Calculated properties

| Compound | Symmetry | System | Theory | Calculated E_gap [eV] |
|---|---|---|---|---|
| Hf2Sn | I4/mmm | (001) surface, 9.6 Å film | rev-vdW-DF2 | 0.00 |
| Y2RhPd | Fm-3m, cubic | (110) surface, 9.7 Å thick film | HSE | 0.00 |